Calculated properties

SiZrO4 (I-4m2), -2.4% biaxial strain in the (001) plane / SevenNet-l3i5 (machine-learned potential) / wavenumber of the lowest-lying optical phonon at the Brillouin zone centre (negative if imaginary): 144.5 1/cm